First-principles data

Crystal & Space group & Theory & Result \\
\hline
sulvanite Cu$_3$NbTe$_4$ & #215 & r2SCAN+D4 & ρ$_{calc}$ 6.35 g cm⁻³; energy relative to competing phases -84 meV per atom \\
Cu1 P2 Ti5 & #63 & r2SCAN & ρ$_{calc}$ 5.14 g cm⁻³; energy relative to competing phases 75 meV per atom; E$_{coh}$ 5.09 eV per atom; density of states at the Fermi level 0.74 per eV per atom \\